First-principles data

compound  symmetry  case  theory  remark  result
magnesium bromide (MgBr$_{2}$)  P$\bar{3}$m1  -  r2SCAN+rVV10  -  net moment 0.00 μB per atom
Zr4Cu4In3Sn  P-43m  -  r2SCAN  -  net moment 0.00 μB per atom
VRh4Zn4Ga  Amm2  -  r2SCAN  -  shear modulus 59 GPa; Young's modulus 160 GPa
RbKBa4SbAsO2  Pmma  (121) surface  r2SCAN+rVV10  about 0.8 eV more on a face of like energy  semilocal ionisation energy 1.75 eV; semilocal electron affinity 1.05 eV
Hf$_{2}$TaO$_{5}$N  P2$_{1}$/c  -  HSE06  -  volume 11.3 Å³ per atom
Na$_{4}$UO$_{5}$  I4/m  face: (0 0 1)  r2SCAN  -  share of the equilibrium shape on {001} 28 %
Sr$_{3}$Ru$_{8}$O$_{16}$(001) surface  P$\bar{1}$  -  r2SCAN  -  surface energy 0.67 J/m²
CuSc$_{2}$Ti$_{8}$N$_{8}$  C2  -  r2SCAN  -  volume 10.9 Å³ per atom
Ba$_{6}$Cu$_{4}$Sc$_{3}$InO$_{10}$Se$_{4}$  Amm2  -  r2SCAN  -  net moment 0.00 μB per atom
Sr$_{32}$Mg$_{15}$SiP$_{32}$  Cm  -  LAK  -  density 3.19 g/cm³
cesium magnesium iodide (CsMgI$_{3}$)  P6$_{3}$/mmc  (21$\bar{3}$1) surface  r2SCAN+rVV10  -  surface energy 0.22 J/m²
Ir$_{2}$Ge$_{3}$  P6$_{3}$/mmc  -  r2SCAN  -  energy of formation -0.24 eV per atom
BaCuSb(10$\bar{1}$0) surface  P6$_{3}$/mmc  -  r2SCAN  -  surface energy 0.61 J/m²
ThNi$_{3}$  Immm  -  r2SCAN+rVV10  -  states at Fermi level 0.882 per eV per atom
Rb2SrTa2O7  I4/mmm  -  r2SCAN  -  shear modulus 54 GPa; Young's modulus 136 GPa
ordered Ba$_{0.5}$Ca$_{0.5}$O  R$\bar{3}$m, No. 166  -  r2SCAN  -  bulk modulus 90 GPa